We ran RPBE//r²SCAN+rVV10 on a neutral C atom on Si's site in H-covered Si(001)-2×1, strained by +3.0% in its plane (cell cross-section 2.51 nm² parallel to the surface) (remark: r2SCAN+rVV10 missed its lab check) and found that its segregation energy from the ninth to the top atomic layer, negative if favourable is -1.11 eV, its E(layer 2) − E(layer 9) is -0.43 eV, its segregation energy from the ninth to the third atomic layer (between the dimer rows), negative if favourable is 0.49 eV, its E(layer 3, under a dimer row) − E(layer 9) is -0.62 eV, its ΔE_seg (L9 → L4, trough site between dimer rows), <0 favourable is 0.29 eV and its layer-9-to-layer-4 segregation energy, beneath-dimer-row position, negative values favour segregation is -0.43 eV.
We ran r²SCAN+rVV10 on a neutral Si atom on Ge's site in clean (001) surface of germanium with 2×1 periodicity (cell cross-section 1.28 nm² parallel to the surface) (remark: this method missed its lab check) and found that its segregation energy from the ninth to the top atomic layer, negative if favourable is 0.23 eV, its E(layer 2) − E(layer 9) is 0.05 eV, its segregation energy from the ninth to the third atomic layer (between the dimer rows), negative if favourable is 0.03 eV, its E(layer 3, under a dimer row) − E(layer 9) is -0.01 eV, its ΔE_seg (L9 → L4, trough site between dimer rows), <0 favourable is 0.04 eV and its layer-9-to-layer-4 segregation energy, beneath-dimer-row position, negative values favour segregation is -0.03 eV.
When a neutral As atom on Si's site in H-covered Si(001)-2×1, strained by −1.5% in its plane (cell cross-section 2.29 nm² parallel to the surface) is calculated with rev-vdW-DF2//r²SCAN+rVV10 (remark: r2SCAN+rVV10 missed its lab check), the segregation energy from the ninth to the top atomic layer, negative if favourable is 0.41 eV, the E(layer 2) − E(layer 9) is 0.03 eV, the segregation energy from the ninth to the third atomic layer (between the dimer rows), negative if favourable is 0.15 eV, the E(layer 3, under a dimer row) − E(layer 9) is -0.01 eV, the ΔE_seg (L9 → L4, trough site between dimer rows), <0 favourable is 0.08 eV and the layer-9-to-layer-4 segregation energy, beneath-dimer-row position, negative values favour segregation is 0.01 eV.
We ran RPBE//r²SCAN+rVV10 on a neutral P atom on Si's site in H-covered Si(001)-2×1, strained by +3.0% in its plane (cell cross-section 2.51 nm² parallel to the surface) (remark: r2SCAN+rVV10 missed its lab check) and found that its segregation energy from the ninth to the top atomic layer, negative if favourable is -0.03 eV, its E(layer 2) − E(layer 9) is -0.13 eV, its segregation energy from the ninth to the third atomic layer (between the dimer rows), negative if favourable is 0.21 eV, its E(layer 3, under a dimer row) − E(layer 9) is -0.26 eV, its ΔE_seg (L9 → L4, trough site between dimer rows), <0 favourable is 0.12 eV and its layer-9-to-layer-4 segregation energy, beneath-dimer-row position, negative values favour segregation is -0.17 eV.
When a neutral Sn atom on Si's site in clean silicon (001) 2×1 surface under an equibiaxial in-plane strain of −1.5% (cell cross-section 2.29 nm² parallel to the surface) is calculated with rev-vdW-DF2//r²SCAN+rVV10 (remark: r2SCAN+rVV10 missed its lab check), the segregation energy from the ninth to the top atomic layer, negative if favourable is -1.16 eV, the E(layer 2) − E(layer 9) is -0.36 eV, the segregation energy from the ninth to the third atomic layer (between the dimer rows), negative if favourable is -0.32 eV, the E(layer 3, under a dimer row) − E(layer 9) is -0.20 eV, the ΔE_seg (L9 → L4, trough site between dimer rows), <0 favourable is -0.24 eV and the layer-9-to-layer-4 segregation energy, beneath-dimer-row position, negative values favour segregation is 0.08 eV.